1. HfZrGe2Si2N8 (#6): GGA-PBE D_calc 5.146 g/cm^3, average distance from each atom to its closest neighbor 1.830 Å, unit-cell parameter a 8.219 Å, unit-cell parameter b 3.147 Å, lattice parameter c 8.255 Å, β angle of the conventional unit cell 118.2 degrees
2. Bi2Sb6SeS11 (#6): rev-vdW-DF2 D_calc 5.247 g/cm^3, average distance from each atom to its closest neighbor 2.722 Å, unit-cell parameter a 6.856 Å, unit-cell parameter b 3.950 Å, lattice parameter c 18.61 Å, β angle of the conventional unit cell 97.08 degrees
3. Li3PSe4 (I-42m): LDA D_calc 3.564 g/cm^3, average distance from each atom to its closest neighbor 2.316 Å, unit-cell parameter a 5.843 Å, lattice parameter c 10.03 Å, mean nearest-neighbour distance of Se 2.205 Å
4. Hg2Ba4CoCuO8 (#139): GGA-PBEsol D_calc 6.970 g/cm^3, average distance from each atom to its closest neighbor 2.136 Å, unit-cell parameter a 5.436 Å, lattice parameter c 19.37 Å, average bond length from Cu to its 4 closest atoms 1.992 Å, average bond length from Co to its 4 closest atoms 1.852 Å
5. zinc-blende SiGe: GGA-PBEsol D_calc 3.897 g/cm^3, average distance from each atom to its closest neighbor 2.407 Å, average bond length from Ge to its 4 closest atoms 2.407 Å, average bond length from Si to its 4 closest atoms 2.407 Å
6. indium aluminum nitride (InAl5N6) (#8): GGA-PBEsol D_calc 4.119 g/cm^3, average distance from each atom to its closest neighbor 1.906 Å, unit-cell parameter a 16.59 Å, unit-cell parameter b 3.169 Å, lattice parameter c 5.119 Å, β angle of the conventional unit cell 90.25 degrees
7. NaSbN2 (#122): GGA-PBEsol D_calc 4.631 g/cm^3, average distance from each atom to its closest neighbor 2.113 Å, unit-cell parameter a 5.562 Å, lattice parameter c 8.010 Å, average bond length from Sb to its 4 closest atoms 2.003 Å
8. Hg2TeSe (#115): GGA-PBE D_calc 7.455 g/cm^3, average distance from each atom to its closest neighbor 2.773 Å, average bond length from Se to its 4 closest atoms 2.744 Å, average bond length from Te to its 4 closest atoms 2.861 Å
9. aluminum indium gallium arsenide (AlIn7Ga4As12) (#1): GGA-PBE D_calc 5.137 g/cm^3, average distance from each atom to its closest neighbor 2.545 Å, unit-cell parameter a 8.161 Å, unit-cell parameter b 8.458 Å, lattice parameter c 10.96 Å, average bond length from In to its 4 closest atoms 2.657 Å
10. SnGeO4 (#5): GGA-PBEsol D_calc 3.796 g/cm^3, average distance from each atom to its closest neighbor 1.835 Å, unit-cell parameter a 9.143 Å, unit-cell parameter b 5.312 Å, lattice parameter c 9.201 Å, β angle of the conventional unit cell 91.42 degrees
11. ScAlInGaO6 (#146): GGA-PBEsol D_calc 5.544 g/cm^3, average distance from each atom to its closest neighbor 1.952 Å, unit-cell parameter a 5.122 Å, lattice parameter c 13.94 Å, average bond length from Sc to its 6 closest atoms 2.115 Å, average bond length from Al to its 6 closest atoms 1.933 Å
12. indium gallium phosphide (In5GaP6) (#157): GGA-PBE D_calc 4.517 g/cm^3, average distance from each atom to its closest neighbor 2.498 Å, unit-cell parameter a 7.189 Å, lattice parameter c 6.814 Å, average bond length from Ga to its 4 closest atoms 2.407 Å, average bond length from In to its 4 closest atoms 2.576 Å
13. indium gallium aluminum nitride (In2GaAlN4) (#8): GGA-PBE D_calc 5.903 g/cm^3, average distance from each atom to its closest neighbor 1.989 Å, unit-cell parameter a 12.35 Å, unit-cell parameter b 3.358 Å, lattice parameter c 5.859 Å, β angle of the conventional unit cell 117.7 degrees
14. Na4Mg2SeS3 (Fmm2): GGA-PBEsol D_calc 2.073 g/cm^3, average distance from each atom to its closest neighbor 2.638 Å, unit-cell parameter a 8.845 Å, unit-cell parameter b 8.870 Å, lattice parameter c 12.90 Å, average bond length from Se to its 6 closest atoms 2.770 Å
15. Hg2TeS (#115): GGA-PBEsol D_calc 7.790 g/cm^3, average distance from each atom to its closest neighbor 2.642 Å, average bond length from Te to its 4 closest atoms 2.789 Å, average bond length from S to its 4 closest atoms 2.594 Å
16. Al3GaTe2Se2 (#156): PBE+D3(BJ) D_calc 4.277 g/cm^3, average distance from each atom to its closest neighbor 2.528 Å, unit-cell parameter a 3.906 Å, lattice parameter c 16.57 Å, average bond length from Ga to its 4 closest atoms 2.595 Å, average bond length from Al to its 4 closest atoms 2.542 Å